At the HSE06 ΔSCF on r2SCAN+rVV10 geometries level, an O atom (in a molecule with no bond to the surface; bonded to S) of intact adsorbed MeSO3H on α-cristobalite SiO2(101) with 4.9 single silanols per nm² (coverage 0.61 per nm²) (remark: its lab check passed, but had no case like this) shows an E$_{B}$(O 1s) (adsorbate-free surface E$_{vac}$ = 0, calibrated to one experimental line) of 537.81 eV and an O 1s binding energy shift relative to the substrate peak of -0.14 eV.
According to DFT (r2SCAN), an O atom (bonded to 1 In, 1 Ga and 1 Zn; 3.75 Å from the defect) at an O vacancy (charge +2; the missing O was bonded to 2 In, 1 Ga and 1 Zn; nearest metals In at 2.1 Å, Zn at 2.4 Å, Ga at 2.4 Å, In at 2.7 Å and In at 3.5 Å) in amorphous oxide with a metal composition of In:Ga:Zn = 2:1:1 (remark: such values missed their lab check; a learned potential made the glass; the structure isn't a minimum in HSE06) has a NQCC C_Q for ¹⁷O of 4.92 MHz and a η (EFG) of 0.22.
According to a mean-field microkinetic model on RPBE//rev-vdW-DF2 (worse than guessing on published processes), thermal ALD of Al3Ti on Al-terminated Al3Ti(110) from Ti(CH3CH(CH3)O)4, then Al(CH3CH(CH2)CH3)3 (doses: 10 Pa for 2 s then 100 Pa for 10 s, with 5 s purges) (remark: this model missed its lab check; the model has no sink for the precursor's carbon, so any that stays limits growth; saturation is unsure, as dense layers rebuild the surface; no growth of Al3Ti; that may be false, as this functional puts deposition too far uphill) has a net Al loading per cycle at T = 400 °C of 0.00 atoms/nm² and a net Ti loading per cycle at T = 400 °C of 0.00 atoms/nm².
According to transition-state theory on r2SCAN+rVV10, one triplet O2 molecule in amorphous SiBCN with 8% H (modelled as Si28B24N54C8H10) (at one cell's bottleneck, in a ring of 2 Si, 5 B, 2 C and 5 N atoms, centred 1.31 Å from the nearest atom of the undisturbed glass, closest contact O to H 1.96 Å) (remark: not checked against measurements; the glass is a bond-switching model; the search can miss sites where the gas takes an electron or reacts; may hold only below about 10^5 Pa; for the intact gas, which may also react with the glass; uncertain by an order of magnitude or more; a real film may be far more permeable) has a decadic logarithm of the gas permeability coefficient in mol·m⁻¹·s⁻¹·Pa⁻¹ for that cell at infinite dilution and 25 °C of -39.1.
At the HSE06 on r2SCAN+rVV10 geometries level, wurtzite GaN co-doped with Zn (8.33% of cation sites) and Si (8.33% of cation sites) (stress-free, one quasi-random Ga40Zn4Si4N48 cell) (remark: this method missed its lab check) shows a calculated bandgap energy (counting any defect levels) of 2.92 eV.
At the r2SCAN + harmonic transition-state theory level, a Ge dangling bond (backed by two Ge and one Si) near the interface of SiO2 on relaxed Si0.25Ge0.75(001) (0.5 Å into the Si0.25Ge0.75 from interface 2, total charge +1, reaction: Ge-H + H in a bond of the channel → bare Ge + H2) (remark: one path at one site in one model; the reactants have a lower arrangement; only H's modes are counted; no tunnelling; the same calculation in HSE06 missed its lab check) shows a hydrogen-to-deuterium isotope effect on the forward reaction rate at 125 °C of 1.9 and a hydrogen-to-deuterium isotope effect on the forward reaction rate at 400 °C of 1.6.
According to transition-state theory on rev-vdW-DF2//r2SCAN+rVV10, the reaction O-H* + Hf(OtBu)4 → O-Hf(OtBu)3* + tBuOH (Hf(OtBu)4 = tetrakis(tert-butoxo)hafnium) on amorphous HfO2 with 6.7 OH per nm² (2.39 nm² cell, gas at 10 Pa) (remark: this method missed its lab check on sticking probabilities; includes a surface proton's move; one patch of a glass that a learned potential made) has a log10 of the backward rate constant (s⁻¹) at 250 °C of 11.4.
According to rev-vdW-DF2//r2SCAN+rVV10, the reaction Si-H* + SiCl4 → Si-SiCl3* + HCl on H–Si(110) (every top-layer Si singly H-terminated) (1.25 nm² cell) (remark: r2SCAN+rVV10 missed its lab check on barriers) has a reaction barrier from the adsorbed state of 2.60 eV and a ΔE‡ relative to the separated reactants of 2.29 eV.
At the DD-RSH-CAM level, H substituting for O (H$_{\mathrm{O}}$) in ferroelectric LiTaO$_{3}$ (remark: a further charge may be stable; this method missed its lab check) shows a q$_{max}$ (stable charge states) of 1 e and a minimum stable charge state of 0.00 e.
At the DFT (r2SCAN) level, O substituting for P (O$_{\mathrm{P}}$) in zinc-blende GaP (charge -1) shows an O–Ga interatomic distance (4 closest Ga neighbours) of 2.10 angstrom and a harmonic oxygen–gallium stretch constant for the 4 closest gallium atoms of 2.1 eV/Å².
At the r2SCAN+rVV10 level, the reaction Si-O + HBr → Si-Br + H-O of one molecule with one Si-O bond in p-OSG (SiCOH) with 2 CH3 per 3 Si (cell composition Si$_{27}$C$_{18}$O$_{45}$H$_{54}$) (at one 1.64 Å bond picked for a low transition state, with the attacked Si bonded to 3 O and 1 C, and the leaving O to 2 Si at an angle of 133° to the bond, with the molecule beside it, before it reacts) (remark: the glass is a bond-switching model) shows a Si–O distance (attacked atom to leaving atom) of 1.65 angstrom, an interatomic distance from the attacked Si center to the Br of the reacting molecule of 4.32 angstrom, an internuclear distance r from the transferred H to the Br of the attacking molecule of 1.45 angstrom and a distance between the leaving-group oxygen and the transferring hydrogen of 1.87 angstrom.
At the PBE0-D3(BJ) level, gaseous Ta(NtBu)H(NEt2)2 shows a closest Ta-N separation between the central atom and its ligands of 1.767 angstrom, a longest tantalum-nitrogen distance from centre to ligand of 1.982 angstrom, a Ta-H bond length (central atom to ligand) of 1.792 angstrom, an IAO net atomic charge on the central tantalum atom of 1.24 e and a Bader charge of the central Ta atom of 2.41 e.
At the rev-vdW-DF2 level, the reaction CH3C(O)CHC(CH2)O* → CH3C(O)CHCCH2* + O* on Si-terminated IrSi(011) (axes b < a < c) (remark: this method missed its lab check) shows an energy barrier for the surface reaction from the adsorbed initial state of 1.42 eV.
At the rev-vdW-DF2//r2SCAN+rVV10 level, the reaction Al* + 3 F* + SiH4(g) → Al vacancy + AlHF2(g) + SiH3F(g) at a top Al atom (originally bonded to 5 F) on α-AlF$_{3}$(11-20) surface (1.39 nm² cell) (remark: r2SCAN+rVV10 missed its lab check on which materials etch) shows an overall reaction energy per atom removed of 3.94 eV.
At the scalar-relativistic LDA level, the O–Sr pair (neutral atoms, isolated) (lowest electronic state found, spin-unrestricted) (remark: unlike r2SCAN's) shows an excess of α over β electrons at an interatomic distance of 0.35 Å of 0.00 and an excess of α over β electrons at an interatomic distance of 0.5 Å of 0.00.
According to optB88-vdW//r2SCAN+rVV10, MoCl5 adsorbed on a full inhibitor layer of 1,3-diisopropylimidazol-2-ylidene (bound by IiPr → IiPr*; 0.9 per nm²) on amorphous Al$_{2}$O$_{3}$ film surface with an areal OH density of 7.2/nm² (1.11 nm² cell) (remark: not checked against measurements; one patch of a glass that a learned potential made; the slab has a lower form) has a molecular adsorption energy, E(surface + molecule) − E(surface) − E(molecule) of -2.21 eV.